DFT results

Crystal; Symmetry; Functional; Result
MgUI6; #15; r2SCAN+rVV10; "field gradient Vzz (Mg) -0.111 ×10²¹ V/m²; field gradient's asymmetry (Mg) 0.08; quadrupole coupling size (Mg) 0.535 MHz; highest NQR line (Mg) 0.160 MHz"
Mg6CoSn2; #189; r2SCAN; volume 20.9 Å³/atom
Ba7RhAu4; #8; r2SCAN; "elastic constant (C44) 6.5 GPa; elastic constant (C55) 8.0 GPa; elastic constant (C66) 15.5 GPa; elastic constant (C15) 0.0 GPa; elastic constant (C25) 0.5 GPa; elastic constant (C35) 1.7 GPa"
Au5In2Sb2; P-1; r2SCAN; "mean Bader charge (Au) -0.53 e; mean Bader charge (In) 0.81 e; mean Bader charge (Sb) 0.52 e"
Cs2RbPu3F12; R-3m; r2SCAN+U; "energy above hull 134 meV/atom; density 5.01 g/cm³"
LaCoPdGe2; I-4m2; r2SCAN; "field gradient Vzz (Ge) 8.12 ×10²¹ V/m²; field gradient's asymmetry (Ge) 0.09; quadrupole coupling size (Ge) 38.5 MHz; highest NQR line (Ge) 6.41 MHz"
CaLaCu2Ga2; #164; r2SCAN; formation energy -0.41 eV/atom
Mn2Pd8Ga; #71; r2SCAN; formation energy -0.34 eV/atom
CsTe3Se; #2; r2SCAN+rVV10; "electrons per atom (filled shells, Se 4p) 4.5; band centre from the valence band top (filled shells, Se 4p) -2.37 eV"
Na(H2SO4)3(HSO4); #1; r2SCAN+rVV10; "field gradient Vzz (Na) -0.34 ×10²¹ V/m²; field gradient's asymmetry (Na) 0.34; quadrupole coupling size (Na) 0.859 MHz; highest NQR line (Na) 0.438 MHz"
La4Ga; #114; r2SCAN; formation energy -0.24 eV/atom
La5Cu2Au3Al15; #107; r2SCAN; "electrons per atom (filled shells, La 5d) 2.3; band centre from the Fermi level (filled shells, La 5d) -2.14 eV; electrons per atom (filled shells, La 4f) 0.1; band centre from the Fermi level (filled shells, La 4f) -1.63 eV; electrons per atom (filled shells, Cu 3d) 9.7; band centre from the Fermi level (filled shells, Cu 3d) -3.58 eV"
Pb2SeI2; #166; r2SCAN+rVV10; electron effective mass 0.32 m_e
Ce3Co11B4; P6/mmm; r2SCAN; "mean Bader basin volume (Ce) 17.5 Å³; mean Bader basin volume (Co) 11.8 Å³; mean Bader basin volume (B) 8.0 Å³"
Ba8RhIn2; #12; r2SCAN; bulk modulus 10 GPa
Pd7GaAs2; #139; r2SCAN; "interband ε2 (0.5 eV) 47; interband ε2 (0.75 eV) 34; interband ε2 (1 eV) 33; interband ε2 (1.25 eV) 46; interband ε2 (1.5 eV) 31; interband ε2 (2 eV) 21"
Pt5Au; #12; r2SCAN; "mean Bader basin volume (Pt) 15.6 Å³; mean Bader basin volume (Au) 15.6 Å³"
Sr5In2As6; #55; r2SCAN+rVV10; "shear modulus 32.6 GPa; Young's modulus 79.6 GPa; Poisson ratio 0.22; density 5.05 g/cm³; hydrostatic bulk modulus 47.8 GPa; universal anisotropy index 0.07"
C6H4BrClO; #14; r2SCAN+rVV10; "quadrupole coupling size (Br) 579 MHz; highest NQR line (Br) 290 MHz; field gradient Vzz (Cl) 36.4 ×10²¹ V/m²; field gradient's asymmetry (Cl) 0.12; quadrupole coupling size (Cl) 71.9 MHz; highest NQR line (Cl) 36.0 MHz"
La4IrSn; C2/c; r2SCAN; "unscreened plasma energy of free electrons 2.03 eV; least unscreened plasma energy over polarisations 1.36 eV; lowest plasmon 12.17 eV; sunlight absorbed by an opaque piece 45 %; daylight through a 10 nm film 25 %; width of hyperbolic range 0.00 eV"
Na4In3RuO8; #166; r2SCAN shifted to the HSE06 gap; "refractive index at long wavelengths 1.95; electronic permittivity 3.79; refractive index at 589 nm 2.08; birefringence at long wavelengths 0.150; birefringence at 589 nm 0.273; onset of direct absorption at 1 per μm 2.17 eV"
LaTiSi3; P63/mmc; r2SCAN; "reflectance (450 nm) 54 %; reflectance (550 nm) 45 %; reflectance (633 nm) 46 %; reflectance (650 nm) 47 %"
Rb2MnCl2F4; #139; HSE06; sizes of the largest moments within atomic spheres (Mn) 2.62 μB
SrMg2GeSi; #107; r2SCAN; "permittivity at 633 nm (ε1) 9.1; permittivity at 633 nm (ε2) 18"
Sr2GaBiSb; #59; r2SCAN+rVV10; "reflectance (450 nm) 36 %; reflectance (550 nm) 39 %; reflectance (633 nm) 41 %; reflectance (650 nm) 41 %"
Rb2LiGeI5; #36; r2SCAN+rVV10; band centre from the valence band top (filled shells, I 5p) -1.31 eV
C6H6N4S2; #14; r2SCAN+rVV10; "nearest neighbours (H–N) 1.01 Å; nearest neighbours (C–H) 1.08 Å; nearest neighbours (C–N) 1.31 Å; nearest neighbours (C–C) 1.37 Å; nearest neighbours (C–S) 1.72 Å"
Ti4CuAg; P4/mmm; r2SCAN; "elastic constant (C11) 209 GPa; elastic constant (C12) 57.3 GPa; elastic constant (C13) 113 GPa; elastic constant (C33) 161 GPa; elastic constant (C44) 85.7 GPa; elastic constant (C66) 34.8 GPa"
Ti4AuGaN2; #187; r2SCAN; states at Fermi level with spin-orbit coupling 0.52 per eV per atom
RbCaI3; #63; HSE06; calculated band gap 4.63 eV
CsPaO3; #221; r2SCAN shifted to the HSE06 gap+SOC; "onset of direct absorption at 10 per μm 5.23 eV; direct absorption at 589 nm 0.00 per μm; efficiency of an ideal solar cell 0.5 μm thick by direct absorption 0.0 %"
La2IrAuGa; #11; r2SCAN; "interband ε2 (0.5 eV) 75; interband ε2 (0.75 eV) 58; interband ε2 (1 eV) 35; interband ε2 (1.25 eV) 24; interband ε2 (1.5 eV) 20; interband ε2 (2 eV) 18"